Simulation summary

According to HSE06 on r²SCAN geometries, an O atom (bonded to 1 In and 3 Zn; 3.78 Å from the defect) at an O vacancy holding one H (charge -1; as H on metal; the missing O was bonded to 1 In and 3 Zn; nearest metals Zn at 1.7 Å, In at 1.8 Å, Zn at 2.2 Å, Zn at 2.5 Å and Zn at 3.5 Å) in a-InGaZnO (In:Ga:Zn = 1:1:2) (remark: such values missed their lab check; a learned potential made the glass; it may ionize in a larger cell; metals trap two of the electrons, and in HSE06 such forms are almost never as stable as charge +1) has a ¹⁷O quadrupole coupling constant (C_Q) of 3.02 MHz.
According to r2SCAN, an O atom (bonded to 2 Ga and 1 Zn; 3.26 Å from the defect) at an O vacancy holding one H (charge -1; as H on metal; the missing O was bonded to 1 Ga and 3 Zn; nearest metals Zn at 1.6 Å, Zn at 1.8 Å, Ga at 1.9 Å, Zn at 2.0 Å and In at 3.4 Å) in InGaZnO4 with an amorphous structure (remark: such values missed their lab check; a learned potential made the glass; metals trap two of the electrons, and in HSE06 such forms are almost never as stable as charge +1) has a ¹⁷O quadrupole coupling constant (C_Q) of 4.38 MHz and an EFG tensor asymmetry of 0.65.
According to LAK on r²SCAN geometries, an O atom (bonded to 3 In and 1 Zn; 3.31 Å from the defect) at an O vacancy (charge +2; the missing O was bonded to 4 In; nearest metals In at 2.3 Å, In at 2.7 Å, In at 2.7 Å, In at 2.9 Å and In at 3.5 Å) in a-InZnO (In:Zn = 5:1) (remark: such values missed their lab check; a learned potential made the glass; includes a lasting rearrangement of the glass) has a ¹⁷O quadrupole coupling constant (C_Q) of 3.12 MHz.
At the LAK on r²SCAN geometries level, an O atom (bonded to 3 Ga; 3.30 Å from the defect) at an O vacancy with one H 2.9 Å away (charge -1; as H on metal; the missing O was bonded to 3 Ga; the metals nearest to the vacant site are Ga at 1.3 Å, Ga at 1.6 Å, Ga at 2.6 Å, Ga at 3.5 Å and Ga at 3.5 Å) in Ga2O3 with an amorphous structure (remark: such values missed their lab check; a learned potential made the glass; metals trap two of the electrons) shows a ¹⁷O quadrupole coupling constant (C_Q) of 5.38 MHz.
According to LAK on r²SCAN geometries, an O atom (bonded to 1 In and 2 Ga at 1.88 to 2.14 Å) in a-InGaO (In:Ga = 1:5) (non-defective cell, melt-quench realization 8) (remark: such values missed their lab check; a learned potential made the glass) has a ¹⁷O quadrupole coupling constant (C_Q) of 5.05 MHz.
At the HSE06 on r²SCAN geometries level, an O atom (bonded to 3 In and 1 Zn; to 2 In and 1 Zn without the defect; 2.51 Å from the defect) at interstitial H (charge -1; as H on metal; nearest metals In at 1.8 Å, In at 2.0 Å, Zn at 2.4 Å, Zn at 2.7 Å and In at 3.2 Å) in amorphous In-Ga-Zn oxide (In:Ga:Zn = 2:1:2) (remark: such values missed their lab check; a learned potential made the glass; usually not the lowest form at this charge) shows a ¹⁷O quadrupole coupling constant (C_Q) of 1.75 MHz.
At the r²SCAN with semicore states level, an O atom (bonded to 2 In and 2 Ga at 1.98 to 2.19 Å) in a-InGaO (In:Ga = 2:1) (non-defective cell, melt-quench realization 4) (remark: such values missed their lab check; a learned potential made the glass) shows a ¹⁷O quadrupole coupling constant (C_Q) of 1.72 MHz.
At the HSE06 on r²SCAN geometries level, an O atom (bonded to 2 In and 2 Zn; 3.33 Å from the defect) at interstitial H (charge -1; as H on metal; nearest metals In at 1.9 Å, In at 2.0 Å, Zn at 2.5 Å, Zn at 2.8 Å and In at 3.0 Å) in amorphous In-Zn oxide (In:Zn = 2:1) (remark: such values missed their lab check; a learned potential made the glass; usually not the lowest form at this charge) shows a ¹⁷O quadrupole coupling constant (C_Q) of 2.58 MHz.